Simulation summary

ωB97M-V/C-PCM//B3LYP-D4 predicts that the aqueous oxidation of the Si-Si bond of SiH-Si at a corner of a ten-atom cage cut from silicon and capped with H, as on a (111) face (a cluster model of silicon) by peracetic acid with HF (3 extra waters included explicitly, relative to the preassociated etchant at 1 M, multistep oxidation path) (remark: this method missed its lab check; in ωB97M-V/SMD it lies below a neighboring minimum, so is no barrier from that side) has a free energy of TS1 (Si–O formation with H transfer) relative to the isolated reactants at 25 °C of 115.8 kJ mol⁻¹.

ωB97M-V/C-PCM//B3LYP-D4 predicts that Si–C bond cleavage in the SiC or SiCO cluster model SiF3-C(SiH3)3 by F⁻ in aqueous solution (with 3 extra explicit water molecules and 1 M etchant, via an associative route) (remark: this method missed its lab check; no saddle was found, so a constrained structure stands in for it; in ωB97M-V/SMD it lies below a neighboring minimum, so is no barrier from that side) has a free energy of the Si–F bond-forming transition state TS1 relative to the isolated reactants at 25 °C of 45.1 kJ mol⁻¹.

LC-ωPBE-D3(BJ)/SMD//B3LYP-D4 predicts that the aqueous cleavage of the Si-Si bond of SiF3-SiH2CH3 (a cluster model of carbon-doped silicon) by F⁻ (with 3 extra explicit water molecules and 1 M etchant, via an associative route) (remark: this method missed its lab check; no saddle was found, so a constrained structure stands in for it) has a free energy of the Si–F bond-forming transition state TS1 relative to the isolated reactants at 25 °C of 34.4 kJ mol⁻¹.

ωB97M-V/SMD//B3LYP-D4 predicts that Ge–Si bond cleavage in Ge(SiH3)(OH)F-SiH3 (a cluster model of SiGe) by HF2⁻ in aqueous solution (with 3 extra explicit water molecules and 1 M etchant, via an associative route) (remark: this method missed its lab check; no saddle was found, so a constrained structure stands in for it) has a Gibbs energy change at 25 °C on going from the separated reactants to transition state 1 (Ge-F formation accompanied by 2 H transfers) of 38.5 kJ mol⁻¹.

LC-ωPBE-D3(BJ)/SMD//B3LYP-D4 gives the cleavage of the Hf–O bond by H3PO4 in water for the Hf(OH)3-OHf(OH)3 cluster model of HfO2 (1 additional explicit water molecule(s), 1 M etchant, pathway starting with coordination of the new group to the metal) (remark: this method missed its lab check; in ωB97M-V/SMD it lies below a neighboring minimum, so is no barrier from that side; includes the metal's uptake of water; the metal may hold too few waters; forms with a further bridge, which can be much lower, were left out) a free energy of the Hf–O bond-forming transition state TS1 relative to the isolated reactants at 25 °C of -51.9 kJ mol⁻¹.

r2SCAN-D4/SMD//B3LYP-D4 gives the oxidation of the Ge–Si bond in the SiGe cluster model GeH2(SiH3)-SiH3 by H2O2 in aqueous solution (with 4 extra water molecules treated explicitly, 1 mol L⁻¹ etchant, oxidation via a multistep mechanism) (remark: this method missed its lab check; no saddle was found, so a constrained structure stands in for it) a free energy of the Si–O bond-forming transition state TS1 relative to the isolated reactants at 25 °C of 88.6 kJ mol⁻¹.

ωB97M-V/C-PCM//B3LYP-D4 gives the aqueous cleavage of the Si-N bond of Si(NHSiH3)3-NH2 (a cluster model of silicon nitride) by NH2O⁻ (3 further explicit waters, etchant at 1 mol/L, associative path) (remark: this method missed its lab check) a free energy of TS1 (Si–O formation with H transfer) relative to the isolated reactants at 25 °C of 61.8 kJ mol⁻¹, a free-energy difference at 25 °C (first intermediate, an adduct, minus separated reactants) of 25.9 kJ mol⁻¹, a Gibbs free energy change from the isolated reactants to the second transition state (hydrogen transfer) at 25 °C of 42.8 kJ mol⁻¹ and a ΔG of the second intermediate vs. separated reactants (adduct, 25 °C) of 6.6 kJ mol⁻¹.